Computed values

Compound  Space group  Theory  Remark  Energy of mixing from RbF and RbBr in the Fm-3m structure [meV/atom]
Rb4Br3F  Pm-3m  PET-OMAD-S (machine-learned potential)  doubtful: the cell and its end members may not have kept one structure  89.00
Rb4BrF3  Pm-3m  PET-OMAD-S (machine-learned potential)  doubtful: the cell and its end members may not have kept one structure  149.4